Simulation summary

When Co(CO)<sub>3</sub>(NO)* on Co/Si-terminated CoSi(100) precovered with 3.4 CO/nm² (1.17 nm² cell) is calculated with rev-vdW-DF2 (remark: an adsorbed state may be short-lived; it may split as it lands), the longest C-O bond length in the adsorbate is 1.17 Å, the adsorbate Co–N bond length is 1.82 Å and the adsorbate N–O bond length is 1.34 Å.
When Al(N(CH3)2)2(acac) adsorbed on Al/Cu-terminated η2-CuAl(001) (axes b < c < a) (acac: acetylacetonate) is calculated with rev-vdW-DF2, the longest C-O bond length in the adsorbate is 1.49 Å, the longest Al-N bond length in the adsorbate is 2.06 Å and the longest C-N bond length in the adsorbate is 1.49 Å.
We ran rev-vdW-DF2 on the AlH<sub>2</sub>(acac) adsorbate on the aluminum-terminated Ni<sub>2</sub>Al<sub>3</sub> (10-11) surface (acac: acetylacetonate) (remark: a bond is so stretched that an adsorbate may be little more than its pieces) and found that its longest C-O bond length in the adsorbate is 1.49 Å and its adsorbate Al–H bond length is 1.59 Å.